Computed values

Task: estimate the r²SCAN result for an O atom (neighbours Ga at 1.84 Å (which has 4 O), Ga at 1.89 Å (4 O), In at 2.25 Å (4 O), Zn at 2.44 Å (4 O); 2.61 Å from the defect) at an O vacancy holding two H (charge 0; as two H on metals; the missing O was bonded to 2 In and 1 Zn; nearest metals In at 2.1 Å, In at 2.5 Å, Zn at 2.5 Å, Zn at 2.6 Å and Zn at 3.7 Å) in amorphous InGaZnO4 with a low mass density of 4.75 g cm⁻³ (remark: such values missed their lab check; a learned potential made the glass).
Answer: quadrupole coupling C_Q of ¹⁷O 4.15 MHz and field-gradient asymmetry η 0.84

Task: estimate the r²SCAN result for Cu on Hf's site in monoclinic HfO2 [P21/c] (net spin 2 μB at charge -1 and 1 μB at charge -2, in a metastable form at charge -2) (remark: the spin is unsure; the host also self-traps holes; from an extrapolated curve; such barriers missed their lab check, and real ones can be far lower).
Answer: classical capture barrier from the configuration-coordinate curves (hole capture at charge -2) 0.19 eV